the aqueous half-reaction [TiF2(OH)2(H2O)2] + e⁻ ⇌ [TiF2(OH)2(H2O)2]⁻; PBE0-D3(BJ)/SMD//B3LYP-D4 with 12 explicit outer waters (remark: the method's mean absolute error on like measurements is 0.19 V); standard electrode potential relative to the standard hydrogen electrode (SHE): -0.54 V
aqueous [Cu(C$_3$H$_5$O$_3$)(H$_2$O)$_4$]⁺/[Cu(C$_3$H$_5$O$_3$)(H$_2$O)$_2$] couple (one e⁻ consumed, 2 H$_2$O released), ligand, in any protonation state: L-lactate; ωB97M-V/C-PCM//B3LYP-D4 with no outer waters and a literature proton hydration energy (remark: the same calculation in ωB97M-V/SMD missed its lab check); standard electrode potential relative to the standard hydrogen electrode (SHE): 0.68 V
reduction [As(C$_6$H$_4$O$_2$)(OH)$_4$]⁻ + 2 H⁺ + 2 e⁻ → [AsO(C$_6$H$_4$O$_2$)]⁻ + 3 H$_2$O in aqueous solution, ligand, in any protonation state: catecholate; DLPNO-CCSD(T)/CBS//B3LYP-D4 plus ωB97M-V/SMD solvation with no outer waters (remark: the same calculation in ωB97M-V/SMD missed its lab check; the method's mean absolute error on like measurements is 0.29 V); standard electrode potential relative to the standard hydrogen electrode (SHE): 0.72 V
the aqueous half-reaction [TiCl(OH)(H2O)4]²⁺ + e⁻ ⇌ [TiCl(OH)(H2O)4]⁺; PBE0-D3(BJ)/SMD//B3LYP-D4 with 12 explicit outer waters (remark: the method's mean absolute error on like measurements is 0.19 V); standard electrode potential relative to the standard hydrogen electrode (SHE): 0.20 V
the aqueous half-reaction [WOF5(OH)]²⁻ + H⁺ + e⁻ ⇌ [WOF5]²⁻ + H2O; r²SCAN-D4/SMD//B3LYP-D4 with no outer waters (remark: the same calculation in ωB97M-V/SMD missed its lab check; the method's mean absolute error on like measurements is 0.26 V); standard electrode potential relative to the standard hydrogen electrode (SHE): -0.08 V